First-principles data

r²SCAN, with independent particles predicts that Ge1 Ir2 Sr2 in No. 15 has a film extinction coefficient at 193 nm of 1.57, a thin-film refractive index (n) at λ = 193 nm of 1.54 and an absorber thickness for OD = 3 at λ = 193 nm of 69 nm.
r²SCAN+rVV10 with the gap of HSE06, with independent particles gives K2Th2S5 in Cmce a film extinction coefficient at 193 nm of 1.41 and a thin-film refractive index (n) at λ = 193 nm of 2.33.
r²SCAN with the gap of HSE06, with independent particles gives Al1 Ba1 N7 O2 Si5 in No. 1 a film extinction coefficient at 193 nm of 0.34 and a thin-film refractive index (n) at λ = 193 nm of 2.46.
r²SCAN, with independent particles predicts that Y2RhSi2 in C2/m has a film extinction coefficient at 193 nm of 1.92 and a thin-film refractive index (n) at λ = 193 nm of 1.82.
r²SCAN, with independent particles predicts that Al2 O15 Ti7 in No. 12 has a film extinction coefficient at 193 nm of 0.83, a thin-film refractive index (n) at λ = 193 nm of 2.06 and an absorber thickness for OD = 3 at λ = 193 nm of 126 nm.
r²SCAN, with independent particles gives Cu1 Ni2 Si4 in No. 166 a film extinction coefficient at 193 nm of 2.57 and a thin-film refractive index (n) at λ = 193 nm of 1.64.
r²SCAN with the gap of HSE06, with independent particles gives La6Al11TaO28 in C2 a film extinction coefficient at 193 nm of 0.11 and a thin-film refractive index (n) at λ = 193 nm of 2.28.
r²SCAN+U with the gap of HSE06, with independent particles gives quadruple perovskite NdCu3Fe4O12 a film extinction coefficient at 193 nm of 1.01 and a thin-film refractive index (n) at λ = 193 nm of 1.02.
r²SCAN+rVV10 with the gap of HSE06, with independent particles gives K4ZnBi2 in R-3m a film extinction coefficient at 193 nm of 1.34 and a thin-film refractive index (n) at λ = 193 nm of 0.73.
r²SCAN+rVV10, with independent particles predicts that Ge1 Sc4 Te3 in No. 65 has a film extinction coefficient at 193 nm of 1.70 and a thin-film refractive index (n) at λ = 193 nm of 1.89.
r²SCAN, with independent particles predicts that In9 Ir4 La11 in No. 65 has a film extinction coefficient at 193 nm of 2.03, a thin-film refractive index (n) at λ = 193 nm of 0.95 and an absorber thickness for OD = 3 at λ = 193 nm of 56 nm.
r²SCAN, with independent particles predicts that tetragonal Ruddlesden–Popper La4Ni3O10 has a film extinction coefficient at 193 nm of 1.12, a thin-film refractive index (n) at λ = 193 nm of 2.36 and an absorber thickness for OD = 3 at λ = 193 nm of 93 nm.
r²SCAN, with independent particles gives C2 Fe1 Ho1 in No. 38 a film extinction coefficient at 193 nm of 1.66 and a thin-film refractive index (n) at λ = 193 nm of 1.94.
r²SCAN, with independent particles gives Ba1 O4 Pd2 in No. 88 a film extinction coefficient at 193 nm of 0.92, a thin-film refractive index (n) at λ = 193 nm of 1.83 and an absorber thickness for OD = 3 at λ = 193 nm of 116 nm.
r²SCAN+rVV10, with independent particles predicts that Bi4SeS2 in R-3m has a film extinction coefficient at 193 nm of 1.45 and a thin-film refractive index (n) at λ = 193 nm of 0.79.
r²SCAN, with independent particles gives Sr in No. 225 a film extinction coefficient at 193 nm of 1.03 and a thin-film refractive index (n) at λ = 193 nm of 0.70.